Computed values

1. TlPd3O4 in Fm-3m: r²SCAN Tl 6s PDOS per atom integrated over occupied states 1.4, Tl 6s-band center vs. VBM (occupied states) -4.69 eV, Tl 6p PDOS per atom integrated over occupied states 0.8, Tl 6p-band center vs. VBM (occupied states) -2.97 eV, Pd 4d PDOS per atom integrated over occupied states 8.5, Pd 4d-band center vs. VBM (occupied states) -2.26 eV
2. orthorhombic Zr11Co4Cu9 in No. 65: r²SCAN Zr 4d PDOS per atom integrated over occupied states 3.2, occupied Zr 4d band center relative to the Fermi level -2.09 eV, Co 3d PDOS per atom integrated over occupied states 7.9, occupied Co 3d band center relative to the Fermi level -1.90 eV, Cu 3d PDOS per atom integrated over occupied states 9.7, occupied Cu 3d band center relative to the Fermi level -3.20 eV
3. tetragonal BaMg2ZnIn in No. 107: r²SCAN Ba 5p PDOS per atom integrated over occupied states 6.0, occupied Ba 5p band center relative to the Fermi level -13.71 eV, Zn 3d PDOS per atom integrated over occupied states 10, occupied Zn 3d band center relative to the Fermi level -7.18 eV, In 5s PDOS per atom integrated over occupied states 1.7, occupied In 5s band center relative to the Fermi level -5.28 eV
4. BaIrCuAl5 in Imm2: r²SCAN Al 3p PDOS per atom integrated over occupied states 2.3, occupied Al 3p band center relative to the Fermi level -3.30 eV